Calculated properties

PW6B95-D3(BJ)//ωB97X-D3(BJ) run on the product complex of the gas-phase abstraction RuCl2(CO)3 + SiCl3 → RuCl(CO)3 + SiCl4, doublet (remark: not checked against measurements) finished: H(298 K) − ΣH(free reactants, 298 K) = -187.9 kJ mol⁻¹
PBE0-D3(BJ)//ωB97X-D3(BJ) run on intermediate of the gas-phase ligand exchange Ru(CH3)Cp(CO)2 + Al(CH3)3 → Ru(CH3)2(CO)2 + Al(CH3)2Cp, singlet, with both the old and the new bonds (remark: not checked against measurements) finished: H(298 K) − ΣH(free reactants, 298 K) = 34.4 kJ mol⁻¹
PBE0-D3(BJ)//ωB97X-D3(BJ) run on product complex of the gas-phase abstraction MoO2(acac)2 + OH → MoO2(CH3C(O)CHC(CH2)O)(acac) + H2O, doublet; acac: acetylacetonate (remark: not checked against measurements) finished: H(298 K) − ΣH(free reactants, 298 K) = -136.7 kJ mol⁻¹
PBE0-D3(BJ)//ωB97X-D3(BJ) run on precursor complex in the gas-phase ligand metathesis of Zr(CH3)3Cl with Al(CH3)3 giving Zr(CH3)4 and Al(CH3)2Cl, singlet (remark: not checked against measurements) finished: H(298 K) − ΣH(free reactants, 298 K) = -75.5 kJ mol⁻¹
PBE0-D3(BJ)//ωB97X-D3(BJ) run on product complex of the gas-phase protolysis Ru(CH3)Cp(CO)2 + HI → Ru(CH3)I(CO)2 + CpH, singlet (remark: not checked against measurements) finished: H(298 K) − ΣH(free reactants, 298 K) = 2.1 kJ mol⁻¹
PBE0-D3(BJ)//ωB97X-D3(BJ) run on intermediate of the gas-phase reaction Ru(C2H5)Cp(CO)2 + C6H5OH → Ru(OC6H5)Cp(CO)2 + C2H6, singlet, in which the incoming O or N is bound to a CO's carbon; second reactant: a molecular model of a phenolic hydroxyl; surface modeled: an oxidised carbon mask, or a resist (remark: not checked against measurements) finished: H(298 K) − ΣH(free reactants, 298 K) = 65.6 kJ mol⁻¹
r2SCAN-D4//ωB97X-D3(BJ) run on precursor complex in the gas-phase ligand metathesis of MoO2Br2 with In(CH3)3 giving MoO2(CH3)Br and In(CH3)2Br, singlet (remark: not checked against measurements) finished: H(298 K) − ΣH(free reactants, 298 K) = -28.2 kJ mol⁻¹
PBE0-D3(BJ)//ωB97X-D3(BJ) run on the product complex of the gas-phase abstraction Si(OCH3)4 + O → Si(OCH2)(OCH3)3 + OH, triplet (remark: not checked against measurements) finished: H(298 K) − ΣH(free reactants, 298 K) = -49.7 kJ mol⁻¹
PBE0-D3(BJ)//ωB97X-D3(BJ) run on the reactant complex of the gas-phase abstraction Si(CH3)3(N(CH3)2) + Cl → Si(CH3)3(N(CH2)(CH3)) + HCl, doublet (remark: not checked against measurements) finished: H(298 K) − ΣH(free reactants, 298 K) = -108.9 kJ mol⁻¹
PW6B95-D3(BJ)//ωB97X-D3(BJ) (ωB97X-V for some structures) run on reactant complex of the gas-phase reaction Ru(cymene) + C6H5OH → RuH(OC6H5)(cymene), triplet; second reactant: a molecular model of a phenolic hydroxyl; surface modeled: an oxidised carbon mask, or a resist; cymene: p-cymene (remark: not checked against measurements) finished: H(298 K) − ΣH(free reactants, 298 K) = -109.7 kJ mol⁻¹
PBE0-D3(BJ)//ωB97X-D3(BJ) run on the reactant complex of the gas-phase protolysis VOCl3 + (CH3)3CNH2 → VO((CH3)3CNH)Cl2 + HCl, singlet (remark: not checked against measurements) finished: H(298 K) − ΣH(free reactants, 298 K) = -70.5 kJ mol⁻¹
ωB97M-V//ωB97X-D3(BJ) run on the reactant complex of the gas-phase insertion Al(CH3)2Cl + SiHCl → Al(SiHCl2)(CH3)2, singlet (remark: not checked against measurements) finished: H(298 K) − ΣH(free reactants, 298 K) = -104.3 kJ mol⁻¹
ωB97M-V//ωB97X-D3(BJ) run on the reactant complex of the gas-phase protolysis RhF6 + HN(CH3)2 → Rh(N(CH3)2)F5 + HF, quartet (remark: not checked against measurements) finished: H(298 K) − ΣH(free reactants, 298 K) = -283.8 kJ mol⁻¹
r2SCAN-D4//ωB97X-D3(BJ) run on pre-reactive complex for the oxidative addition reaction W(CO)5 + H2S → WH(SH)(CO)5 in the gas phase, singlet (remark: not checked against measurements) finished: H(298 K) − ΣH(free reactants, 298 K) = -108.8 kJ mol⁻¹
r2SCAN-D4//ωB97X-D3(BJ) run on product complex of the gas-phase ligand exchange Ir(acac)(cod) + AlCl3 → Ir(cod)Cl + Al(acac)Cl2, singlet; acac: acetylacetonate, cod: 1,5-cyclooctadiene (remark: not checked against measurements) finished: H(298 K) − ΣH(free reactants, 298 K) = -180.8 kJ mol⁻¹
ωB97M-V//ωB97X-D3(BJ) run on the reactant complex of the gas-phase ligand exchange HfI4 + SiH(CH3)3 → HfHI3 + SiI(CH3)3, singlet (remark: not checked against measurements) finished: H(298 K) − ΣH(free reactants, 298 K) = -35.1 kJ mol⁻¹
PW6B95-D3(BJ)//ωB97X-D3(BJ) run on reactant-side complex (gas-phase protolysis, MoO2F2 + H2O2 → MoO2(OOH)F + HF), singlet (remark: not checked against measurements) finished: H(298 K) − ΣH(free reactants, 298 K) = -42.2 kJ mol⁻¹
ωB97M-V//ωB97X-D3(BJ) run on reactant-side complex (gas-phase protolysis, Ti(CH3)Cl3 + HCOOH → Ti(HCOO)(CH3)Cl2 + HCl), singlet (remark: not checked against measurements) finished: H(298 K) − ΣH(free reactants, 298 K) = -41.2 kJ mol⁻¹
PBE0-D3(BJ)//ωB97X-D3(BJ) run on reactant complex of the gas-phase abstraction Rh(MeCp)(chd) + NH2 → Rh(cyclo[C(CH2)CHCHCHCH])(chd) + NH3, doublet; chd: 1,3-cyclohexadiene (remark: not checked against measurements) finished: H(298 K) − ΣH(free reactants, 298 K) = -0.8 kJ mol⁻¹
ωB97M-V//ωB97X-D3(BJ) run on reactant complex of the gas-phase reaction Ru(cyclo[CHCHCHCHN])(EtCp) + Si(NH2)4 → Ru(cyclo[CHCHCHCHN])(NH2) + Si(NH2)3(cyclo[C(CH2CH3)CHCHCHCH]), singlet; second reactant: a molecular model of an amino group; surface modeled: silicon nitride (remark: not checked against measurements) finished: H(298 K) − ΣH(free reactants, 298 K) = -27.2 kJ mol⁻¹
ωB97M-V//ωB97X-D3(BJ) run on post-reaction complex of the gas-phase protolysis TaH3I2 + H2 → TaH4I + HI, singlet (remark: not checked against measurements) finished: H(298 K) − ΣH(free reactants, 298 K) = 130.7 kJ mol⁻¹
r2SCAN-D4//ωB97X-D3(BJ) run on intermediate in the gas-phase ligand-exchange reaction GaH(C2H5)2 + BH3 → GaH2(C2H5) + BH2CH2CH3, singlet, with both the old and the new bonds (remark: not checked against measurements) finished: H(298 K) − ΣH(free reactants, 298 K) = -130.6 kJ mol⁻¹
ωB97M-V//ωB97X-D3(BJ) run on precursor complex in the gas-phase ligand metathesis of PtHF5 with BH3 giving PtH2F4 and BH2F, triplet (remark: not checked against measurements; a species has a lower, rearranged form; strong spin-orbit coupling is left out) finished: H(298 K) − ΣH(free reactants, 298 K) = -323.4 kJ mol⁻¹
PW6B95-D3(BJ)//ωB97X-D3(BJ) run on the product complex of the gas-phase ligand exchange Cu(iPr-amd) + Al(C2H5)3 → Cu(C2H5) + Al(iPr-amd)(C2H5)2, singlet; iPr-amd: N,N'-diisopropylacetamidinate (remark: not checked against measurements) finished: H(298 K) − ΣH(free reactants, 298 K) = -239.4 kJ mol⁻¹